Simulation summary

Compound  Space group  System  Method  Remark  Result
α-tin monoxide  -  P_Sn center  DD-RSH-CAM + a hydrogenic model with r2SCAN's band mass  an unsure finite-size correction; the host's gap may be too wide; this method missed its lab check  (+/0) defect level above the top of the valence band 0.55 eV
Co atom inserted into amorphous Si4O5N2  -  lowest-energy site per supercell, averaged over supercells  DD-PBE0 on r2SCAN geometries  not checked against measurements; a learned potential made the glass; charge or spin leaves the guest in some cells; an electronic state is unsure  (+/0) defect level above the top of the valence band 4.23 eV; (0/-) defect level above the top of the valence band 5.07 eV
ordered AlSb0.75As0.25  P-43m  I_As center, alloy with ordered site occupancies  r2SCAN+rVV10 with HSE06 band edges  spin-orbit coupling matters here, and is left out; a charge may not be stable  (2+/+) defect level above the top of the valence band 1.16 eV; (2+/+) defect level below the bottom of the conduction band 0.26 eV; (+/0) defect level above the top of the valence band 1.32 eV; (+/0) defect level below the bottom of the conduction band 0.11 eV
GaN (gallium nitride)  -  Ge_Ga–Mn_Ga, spin-polarized, total moment 3 μB at charge state +2 and 4 μB at charge state +1  DD-r2SCAN  the pair isn't bound at some charges  (2+/+) defect level above the top of the valence band 0.60 eV; (2+/+) defect level below the bottom of the conduction band 3.09 eV
hafnon (hafnium silicate)  -  B_Si center, spin-polarized, total moment 1 μB at charge state 0 and 0 μB at charge state -1  DD-r2SCAN  -  (0/-) defect level above the top of the valence band 2.02 eV; (0/-) defect level below the bottom of the conduction band 6.57 eV
hexagonal La2O3  P-3m1  Cu on La's site, net spin 1 μB at charge -1 and 0 μB at charge -2  HSE06 hybrid DFT  it has rearranged away from the named sites  (-/2-) defect level above the top of the valence band 2.48 eV; (-/2-) defect level below the bottom of the conduction band 2.76 eV
corundum (alumina)  -  Ta_i center, net spin moment: 0 μB for charge +3, 1 μB for charge +2, metastable defect configuration for charge +2  r2SCAN meta-GGA  one charge is never the lowest (negative U); it has rearranged away from the named sites; this method missed its lab check  (3+/2+) defect level above the top of the valence band 4.66 eV; (3+/2+) defect level below the bottom of the conduction band 2.49 eV
C  Fd-3m  Au on C's site, net spin 2 μB at charge -1 and 1 μB at charge -2  HISS  this method missed its lab check  (-/2-) defect level above the top of the valence band 5.06 eV; (-/2-) defect level below the bottom of the conduction band 0.96 eV
beta-gallium oxide  C2/m  K_Ga center, Ga site, CN = 4 (O), d_avg = 1.84 Å, M = 4 μB (q = +2), 3 μB (q = +1), metastable at q = +1  DD-r2SCAN  the same atoms are lower as another defect; the spin is unsure  (2+/+) defect level above the top of the valence band 1.08 eV; (2+/+) defect level below the bottom of the conduction band 4.46 eV
MgO  Fm-3m  Pt on Mg's site, net spin 0 μB at charge +2 and 1 μB at charge +1  r2SCAN meta-GGA  this method missed its lab check  (2+/+) defect level above the top of the valence band 1.97 eV; (2+/+) defect level below the bottom of the conduction band 3.72 eV
Si (silicon)  -  As_Si–Cl_i, net spin moment: 1 μB for charge +1, 0 μB for charge 0, metastable defect configuration for charge 0  HSE06 hybrid DFT  one charge is never the lowest (negative U)  (+/0) defect level above the top of the valence band 0.79 eV; (+/0) defect level below the bottom of the conduction band 0.36 eV
bixbyite indium oxide  Ia-3  N_i center, spin-polarized, total moment 0 μB at charge state +3 and 1 μB at charge state +2  HSE06 hybrid DFT  -  (3+/2+) defect level above the top of the valence band 1.00 eV; (3+/2+) defect level below the bottom of the conduction band 1.61 eV
an extra Ca atom in phosphosilicate glass with one P to eight Si  -  mean over cells' lowest sites  DD-PBE0 on r2SCAN geometries  not checked against measurements; the glass is a bond-switching model  (2+/0) defect level above the top of the valence band 5.52 eV
α-aluminum fluoride  -  Ca_Al center  DD-RSH-CAM  the carriers may be the host's own; a charge may not be stable; the host's gap may be too wide; this method missed its lab check  (+/0) defect level above the top of the valence band 3.92 eV; (+/0) defect level below the bottom of the conduction band 11.60 eV
C-type yttrium oxide  -  Ge_Y center, Y site, CN = 6 (O), d_avg = 2.28 Å, M = 0 μB (q = -1), 1 μB (q = -2), metastable at q = -1  HSE06 hybrid DFT  -  (-/2-) defect level above the top of the valence band 4.95 eV; (-/2-) defect level below the bottom of the conduction band 0.71 eV
Si on S's site in free-standing monolayer 1T-ZrS2  -  -  dielectric-dependent range-separated hybrid r2SCAN  a shallow level, mostly set by the cell's size; depends on the cell's size; a charge is only barely stable; such values missed their lab check  (2+/+) defect level above the top of the valence band 1.92 eV; (2+/+) defect level below the bottom of the conduction band 0.94 eV; charge-state transition energy E(+2/+1) on the absolute vacuum scale -5.59 eV
monoclinic zirconia  P2_1/c  Pt_Zr center, spin-polarized, total moment 0 μB at charge state -2 and 1 μB at charge state -3  r2SCAN meta-GGA  one charge is never the lowest (negative U); one charge would lose its carrier to a band; this method missed its lab check  (2-/3-) defect level above the top of the valence band 4.23 eV; (2-/3-) defect level below the bottom of the conduction band -0.08 eV
wurtzite BeO  P63mc  Au on Be's site  r2SCAN with HSE06 band edges  spin-orbit coupling matters here, and is left out; less sure for a partly filled d or f shell; an unsure finite-size correction; the host's gap may be too narrow; this method missed its lab check  (2+/+) defect level above the top of the valence band 1.16 eV; (2+/+) defect level below the bottom of the conduction band 8.40 eV; (-/3-) defect level above the top of the valence band 7.94 eV; (-/3-) defect level below the bottom of the conduction band 1.63 eV
Pb2ZrTiO6  R3m  interstitial Mn  DD-RSH-CAM  a lower state may be missing; less sure for a partly filled d or f shell; this method missed its lab check  (3+/2+) defect level above the top of the valence band 2.41 eV; (3+/2+) defect level below the bottom of the conduction band 2.00 eV; (2+/+) defect level above the top of the valence band 3.14 eV; (2+/+) defect level below the bottom of the conduction band 1.28 eV
cubic dysprosium oxide  -  Ar_i center  r2SCAN with HSE06 band edges  the carriers may be the host's own; a lower state may be missing; the host's gap may be too narrow; the carriers probably lie mostly on the host's atoms; 4f levels left out  (0/-) defect level above the top of the valence band 5.21 eV; (0/-) defect level below the bottom of the conduction band 0.24 eV
zinc-blende SiGe  F-43m  interstitial H next to interstitial O, an ordered alloy, net spin 0 μB at charge +1 and 1 μB at charge 0, in a metastable form at charge +1  HSE06 hybrid DFT  one charge is never the lowest (negative U)  (+/0) defect level above the top of the valence band 0.35 eV; (+/0) defect level below the bottom of the conduction band 0.74 eV
ordered Ga0.875Al0.125As  F-43m  Cl_i center, alloy with ordered site occupancies  r2SCAN with HSE06 band edges  a lower state may be missing; spin-orbit coupling matters here, and is left out  (+/-) defect level above the top of the valence band 0.91 eV; (+/-) defect level below the bottom of the conduction band 0.58 eV
ordered In0.25Al0.75As  P-43m  Cr_In center, alloy with ordered site occupancies  DD-RSH-CAM  less sure for a partly filled d or f shell; this method missed its lab check  (0/-) defect level above the top of the valence band 0.70 eV; (0/-) defect level below the bottom of the conduction band 1.56 eV
monoclinic hafnium oxide  P2_1/c  S_O–H_i, ground-state configuration in each charge state  DD-r2SCAN  not checked against measurements  (+/-) defect level above the top of the valence band 4.52 eV; pressure coefficient of ε(+1/-1) − EV 12 meV/GPa; pressure coefficient of the energy separation from the (+1/-1) level up to the CBM -4 meV/GPa
Co adatom on freestanding monolayer 1T-SnS2  -  -  r2SCAN+rVV10 + spin-orbit coupling  the adatom has sunk in, nearly as a split interstitial; such values missed their lab check  (+/0) defect level above the top of the valence band 1.31 eV; (+/0) defect level below the bottom of the conduction band 0.65 eV; charge-state transition energy E(+1/0) on the absolute vacuum scale -5.80 eV
rhombohedral barium titanate  R3m  Rh_Ti center  DD-RSH-CAM  less sure for a partly filled d or f shell  (-/2-) defect level above the top of the valence band 3.56 eV; (-/2-) defect level below the bottom of the conduction band 1.63 eV
an extra Ir atom in amorphous Si2N2O  -  mean over cells' lowest sites  r2SCAN meta-GGA  not checked against measurements; a learned potential made the glass; the guest binds to a flaw of the glass in some cells; inside a band  (3+/2+) defect level above the top of the valence band -1.06 eV; (2+/+) defect level above the top of the valence band -0.12 eV
CdI2-type hafnium disulfide  -  Co_Hf center  DD-RSH-CAM  less sure for a partly filled d or f shell; a charge may not be stable; this method missed its lab check  (0/-) defect level above the top of the valence band 0.28 eV; (0/-) defect level below the bottom of the conduction band 1.78 eV; (-/2-) defect level above the top of the valence band 0.47 eV; (-/2-) defect level below the bottom of the conduction band 1.59 eV
sinoite (disilicon dinitride oxide)  -  B_Si center, spin-polarized, total moment 1 μB at charge state 0 and 0 μB at charge state -1  HISS  this method missed its lab check  (0/-) defect level above the top of the valence band 1.56 eV; (0/-) defect level below the bottom of the conduction band 5.87 eV
HfZrO4  Pc  Ti on Hf's site, net spin 1 μB at charge +1 and 0 μB at charge 0  r2SCAN meta-GGA  the same atoms are lower as another defect; one charge would lose its carrier to a band; the host itself traps this carrier about as well; this method missed its lab check  (+/0) defect level above the top of the valence band -0.05 eV; (+/0) defect level below the bottom of the conduction band 4.52 eV
rhombohedral lanthanum aluminate  R-3c  Mg_Al–Sr_La, ground-state configuration in each charge state  DD-r2SCAN  the pair may not be bound; not checked against measurements  (0/2-) defect level above the top of the valence band 0.85 eV
4H-silicon carbide  -  B_C–V_Si, hk pair with h on the Si sublattice and k on the C sublattice, net magnetic moment 2 μB when the charge is -1 and 1 μB when it is -2  DD-r2SCAN  the same atoms are lower as another defect  (-/2-) defect level above the top of the valence band 2.55 eV; (-/2-) defect level below the bottom of the conduction band 0.95 eV